Computed values

When Ga₄Al₂P₃As₃ (P3m1) (-1% [11-20] uniaxial strain) is calculated with GFN1-xTB (tight binding), the strain energy per atom is 0.615 meV atom⁻¹ and the longitudinal stress in uniaxial tension (+) or compression (−) is -0.913 GPa.